## chalcopyrite LiInS2
HSE06 results
CBM effective mass: 0.31 m₀

## CaPS2Br in C2/m, #12
r2SCAN+D3(BJ) results
remark: doubtful
CBM effective mass: 0.40 m₀